DFT results

orthorhombic Ni4Cu3Al (space group #25), point defect Sn_Al, 1-in-4 replacement | PBEsol+DMFT | largest screened d-shell local moment in the paramagnetic phase 0.179 μ_B | largest instantaneous d-electron local moment 1.001 μ_B
orthorhombic MnFeGe (space group #62) | PBEsol+DMFT | largest screened d-shell local moment in the paramagnetic phase 2.937 μ_B | largest instantaneous d-electron local moment 3.223 μ_B
monoclinic ordered MgHf0.5Ti1.5O5 (space group #8) | PBEsol+DMFT | largest screened d-shell local moment in the paramagnetic phase 0.027 μ_B | largest instantaneous d-electron local moment 1.169 μ_B
orthorhombic MgVO3 (space group #63), point defect Sb_V, 1-in-6 replacement | PBEsol+DMFT | largest screened d-shell local moment in the paramagnetic phase 1.017 μ_B | largest instantaneous d-electron local moment 1.590 μ_B
rhombohedral CaMn2SnO6 (space group #146), point defect Mg_Mn (site 2 of 2), 1-in-8 replacement | PBEsol+DMFT | largest screened d-shell local moment in the paramagnetic phase 4.797 μ_B | largest instantaneous d-electron local moment 4.817 μ_B
cubic ordered MnCo2Si0.75Ge0.25 (space group #221) | PBEsol+DMFT | largest screened d-shell local moment in the paramagnetic phase 3.323 μ_B | largest instantaneous d-electron local moment 3.518 μ_B
RuNbO4 (space group P-421m), (100) surface, 4.8 Å film | PBEsol+DMFT | largest screened d-shell local moment in the paramagnetic phase 0.420 μ_B | largest instantaneous d-electron local moment 1.408 μ_B | effective mass enhancement 1.944
trigonal PtCoGe (space group #156) | PBEsol+DMFT | largest screened d-shell local moment in the paramagnetic phase 0.404 μ_B | largest instantaneous d-electron local moment 1.460 μ_B